Formula, Space group, Case, Theory, Remark, Stored energy E_stored of the relaxed displacement damage from a primary knock-on atom of 13.1 eV [eV], Stored energy E_stored of the relaxed displacement damage from a primary knock-on atom of 14.3 eV [eV]
Ge, "Fd-3m, no. 227", "lattice Ge atom given an initial recoil energy, [-1 -0.48 0.9] recoil in a 144-atom cell at 0 K, 4-fold Ge coordination, launched 16° from the vector to a bonded neighbour, initial line of flight passing 0.7 Å from the Ge atom 2.4 Å ahead", r²SCAN molecular dynamics, not checked against measurements, 6.19, 6.00